[r²SCAN+rVV10] monoclinic Sr₂InBiP (P2₁/m): reflection dip wavelength λ_dip = 540 nm, reflectance at the dip = 31 %
[r²SCAN+U] triclinic BiMnVO₅ (P1̄): VB1–VB2 splitting in the spin channel of the VBM = 0.03 eV
[r²SCAN+rVV10] triclinic C₄H₁₂BKO₁₂Sr (P1): K 3p orbital occupancy per atom = 6.0, barycentre of the filled part of the K 3p band referenced to the valence band edge Ev = -11.29 eV, H 1s orbital occupancy per atom = 0.4, barycentre of the filled part of the H 1s band referenced to the valence band edge Ev = -6.50 eV, B 2p orbital occupancy per atom = 1.1, barycentre of the filled part of the B 2p band referenced to the valence band edge Ev = -5.74 eV
[r²SCAN+rVV10] rhombohedral Ga₂PaBr₆ (R3̄): total magnetic moment per atom = 0.11 Bohr magnetons per atom